Calculated properties

An O atom (bonded to 2 In, 1 Ga and 1 Zn at 1.89 to 2.19 Å) in amorphous InGaZnO$_4$ (a-InGaZnO$_4$) (pristine structure from quench run 1) was studied in r²SCAN (remark: such values missed their lab check; a learned potential made the glass), where its ¹⁷O C_Q equals 2.57 MHz and its EFG asymmetry parameter η equals 0.56.